Computed values

With HSE06 on r2SCAN geometries, we obtain for an O vacancy holding one H (charge 0; as H on metal; the missing O was bonded to 2 Ga; nearest metals Ga at 1.7 Å, Ga at 2.1 Å, Ga at 2.7 Å, Zn at 2.8 Å and Zn at 3.1 Å) in amorphous oxide with a metal composition of In:Ga:Zn = 1:4:1 (remark: not checked against measurements; a learned potential made the glass; it may ionize in a larger cell; this form is never the stable one in HSE06) a standard deviation of the whole ESR pattern from In, Ga and H hyperfine splittings of 71.2 mT, a standard deviation of the whole ESR pattern from In, Ga and H hyperfine splittings (without the nucleus that adds most) of 36.5 mT and a participation ratio of the spin (as a share of a cell of about 170 atoms) of 0.048.

With rev-vdW-DF2, we obtain for the reaction WOF<sub>4</sub>* → WF<sub>4</sub>* + O* on Si-terminated tetragonal WSi<sub>2</sub>(112) precovered with 4.8 CH<sub>3</sub> per nm² (simulation cell of 1.24 nm² in the surface plane) (remark: the surface itself rearranges; the layer rearranges into a higher form than its reference, and a lower one may exist; a lower path may have been missed; DFT didn't follow the whole path) a W-O distance in the transition state (breaking bond) of 2.68 Å, a magnitude of the transition state's imaginary frequency (rigid slab) of 28 cm-1, a net Bader charge on the adsorbate in the transition state of -2.01 e and a zero-point correction to the forward barrier of -0.02 eV.